{"compound": "OH⁻ + ZrF2(OH) fragmentation channel in DEA to gaseous ZrF2(OH)2", "method": "CCSD(T)//ωB97X-D3(BJ)", "remark": "not checked against measurements", "thermochemical threshold Eth(0 K) [eV]": 3.76}
{"compound": "gas-phase ion-pair formation e⁻ + GeHMeCl2 → GeHMeCl⁺ + Cl⁻ + e⁻", "method": "ωB97M-V//ωB97X-D3(BJ)", "remark": "not checked against measurements", "thermochemical threshold Eth(0 K) [eV]": 7.97}